DFT results

With r²SCAN, we obtain for AlY2LaC (P4/mmm, No. 123) a L* value of 76, a color coordinate a* of -1, a b* of -4 and a chroma C* of 4.
Calculations on AlY3C3 (Pmma, No. 51) with r2SCAN+rVV10 yield a L* value of 70, a color coordinate a* of 1, a b* of 1 and a chroma C* of 1.
Calculations on Pd3CoTi4 (P4/mmm, No. 123) with r²SCAN yield a L* value of 74, a color coordinate a* of 5, a b* of 1 and a chroma C* of 5.
With r2SCAN+rVV10, we obtain for La2Ge2Bi (Cmmm) a L* value of 77, a color coordinate a* of 0.00, a b* of 2 and a chroma C* of 2.